DFT results

At the harmonic transition-state theory on RPBE//rev-vdW-DF2 level, the reaction Hf(cyclo[CCHCHCHCH])CpCl* → HfCpCl* + cyclo[CCHCHCHCH]* on Hf/N-terminated HfN(100) shows a lg(k_fwd/s⁻¹) at 200 °C of -1.8, a lg(k_fwd/s⁻¹) at 300 °C of 0.7, a lg(k_fwd/s⁻¹) at 400 °C of 2.4 and a log10 of the backward rate constant in site⁻¹ s⁻¹ at 300 °C and unit coverages of 6.3.
According to harmonic transition-state theory on optB88-vdW//rev-vdW-DF2, the reaction HCOOH* → COOH* + H* on Ru(0001) precovered with 5.9 CO per nm² (1.02 nm² cell) (remark: the same calculation in rev-vdW-DF2 missed its lab check on clean surfaces' barriers; the barrier may be too high, as the path starts above the reactants' lowest state) has a lg(k_fwd/s⁻¹) at 200 °C of 8.6, a lg(k_fwd/s⁻¹) at 300 °C of 9.4, a lg(k_fwd/s⁻¹) at 400 °C of 9.9 and a log10 of the backward rate constant in site⁻¹ s⁻¹ at 300 °C and unit coverages of 3.9.
At the harmonic transition-state theory on RPBE//rev-vdW-DF2 level, the surface step HCOOH* → HCO* + OH* on Rh (211) precovered by 1.7 (EtCp) per nm² (surface cell area 1.78 nm²) shows a lg(k_fwd/s⁻¹) at 200 °C of 4.3, a lg(k_fwd/s⁻¹) at 300 °C of 5.6, a lg(k_fwd/s⁻¹) at 400 °C of 6.6 and a log10 of the backward rate constant in site⁻¹ s⁻¹ at 300 °C and unit coverages of 0.6.
According to harmonic transition-state theory on r2SCAN+rVV10//rev-vdW-DF2, the decomposition of adsorbed SiOC(CH₃)(CHC(CH₃)(O)) to adsorbed acetylacetonate and adsorbed atomic silicon on the (111) surface of platinum (acac: acetylacetonate) (remark: the same calculation in rev-vdW-DF2 missed its lab check on barriers) has a lg(k_fwd/s⁻¹) at 200 °C of 1.3, a lg(k_fwd/s⁻¹) at 300 °C of 3.5, a lg(k_fwd/s⁻¹) at 400 °C of 5.1 and a log10 of the backward rate constant in site⁻¹ s⁻¹ at 300 °C and unit coverages of 10.1.
At the harmonic transition-state theory on RPBE//rev-vdW-DF2 level, the decomposition of surface-bound HCHO to surface-bound HCO and H on Mo(110) with 8.9 coadsorbed Cl atoms per nm² (surface cell area 1.12 nm²) (remark: the layer rearranges into a higher form than its reference, and a lower one may exist; the reactant is unbound in this method, so this means little) shows a lg(k_fwd/s⁻¹) at 200 °C of 6.8, a lg(k_fwd/s⁻¹) at 300 °C of 7.9 and a lg(k_fwd/s⁻¹) at 400 °C of 8.7.
At the harmonic transition-state theory on rev-vdW-DF2 level, the reaction Si2H6* → 2 SiH3* on Si-terminated tetragonal MoSi2(112) precovered with 2.4 (CH3)3CN per nm² (surface cell area 1.65 nm²) (remark: this method missed its lab check on clean surfaces' barriers) shows a lg(k_fwd/s⁻¹) at 200 °C of -3.0, a lg(k_fwd/s⁻¹) at 300 °C of -0.6, a lg(k_fwd/s⁻¹) at 400 °C of 1.1, a log10 of the backward rate constant in site⁻¹ s⁻¹ at 300 °C and unit coverages of -3.8 and a log₁₀ of the reaction probability per gas-surface collision at 300 °C, without blocking by the layer of -13.0.
At the harmonic transition-state theory on RPBE//rev-vdW-DF2 level, the reaction Co(tmeda)Cl2* → Co(CH3N(CH2)CH2CH2N(CH3)CH3)Cl2* + H* on Si-terminated CoSi2(111) precovered with 8.1 H per nm² (1.49 nm² cell, tmeda: tetramethylethylenediamine) (remark: an adsorbed state may be short-lived; it may split as it lands; the layer has a lower arrangement that the search missed; the barrier may be far too high, as the path may not begin at the reactant's lowest pose; may be too fast, as any rise to the separated fragments isn't counted) shows a lg(k_fwd/s⁻¹) at 200 °C of -9.1, a lg(k_fwd/s⁻¹) at 300 °C of -5.1 and a lg(k_fwd/s⁻¹) at 400 °C of -2.2.
At the harmonic transition-state theory on r2SCAN+rVV10//rev-vdW-DF2 level, the Al(CH₃)₃* → Al(CH₃)₂* + CH₃* step on a mixed Al/Ir-terminated IrAl(110) slab carrying 7.8 co-adsorbed CH₃ per nm² beforehand (surface cell area 1.02 nm²) (remark: the same calculation in rev-vdW-DF2 missed its lab check on clean surfaces' barriers; an adsorbed state may be short-lived; the surface itself rearranges; the layer rearranges into a higher form than its reference, and a lower one may exist; getting through the layer probably has a higher barrier; no saddle was found on the path) shows a lg(k_fwd/s⁻¹) at 200 °C of -6.9, a lg(k_fwd/s⁻¹) at 300 °C of -3.9, a lg(k_fwd/s⁻¹) at 400 °C of -1.9 and a log10 of the backward rate constant in site⁻¹ s⁻¹ at 300 °C and unit coverages of 5.1.